DFT results

HSE06 run on Hf_W defect in a free-standing 2H-WS2 monolayer (remark: the spin is unsure; may be a broken-symmetry spin state; such sites, shapes and spins missed their lab check) finished: total magnetic moment (spin only) in charge state 0 = 0.0 μ_B
HSE06 run on Zr on S's site in free-standing monolayer 1T-ZrS2 (remark: the same atoms are lower as another defect; such sites, shapes and spins missed their lab check) finished: total magnetic moment (spin only) in charge state +1 = 1 μ_B, total magnetic moment (spin only) in charge state -1 = 1 μ_B, total magnetic moment (spin only) in charge state -2 = 0.0 μ_B